Compound & Case & Theory & Calculated band gap [eV] \\
\hline
CuPt-ordered Ga$_{0.5}$Al$_{0.5}$As & start: r²SCAN & GW (G₀W₀@r2SCAN) & 1.97 \\